Computed values

[TPSS] C₂SiTi (P3m1) (remark: doubtful): m_e* = 0.29 m₀
[PET-OMat-S (machine-learned potential)] As₃BGaIn (Imm2) (remark: without LO-TO splitting): ω_max(Γ) = 542 cm⁻¹
[DFT (r2SCAN)] K₃Li₅S₄ (P-43m) (remark: doubtful: it includes the strain energy of another functional's geometry): energy relative to the composition-weighted average of Li₂S and K₂S in their Fm-3m forms = 235.9 meV/atom
[optB86b-vdW] GeMgSc (P6₃/mmc): calculated band gap E_g = 0.00 eV